{"formula": "Sc2GaAlO6", "sg": "R3", "case": "neutral O vacancy (site 2 of 2), 40-atom cell, from the pure elements", "xc": "PBEsol", "defect formation energy [eV]": 5.48}
{"formula": "BiSi2TaO8", "sg": "I-4m2", "case": "(100) surface, 6.9 Å film", "xc": "PBE", "ionization energy [eV]": 6.66}